First-principles data

We ran r²SCAN-D4//ωB97X-D3(BJ) on the reactant complex of the gas-phase abstraction MoHCp(CO)3 + CH3 → MoCp(CO)3 + CH4 (doublet) (remark: not checked against measurements) and found that its relative enthalpy at 298 K (vs. separated reactants) is -3.1 kJ/mol.

When a C atom (bonded to 3 H and C; one of 8 alike) of intact adsorbed Hf(NEt2)4 on amorphous SiO2 with 4.1 F atoms/nm² (areal coverage of 0.69 per square nanometer) is calculated with HSE06 ΔSCF on r²SCAN+rVV10 geometries (remark: its lab check passed, but had no case like this; one small patch, and a learned potential made the glass; the surface is metastable, as it has a lower form), the binding energy E_b of the carbon 1s level with respect to the vacuum level of the surface without adsorbates (calibrated to one measured line) is 290.43 eV.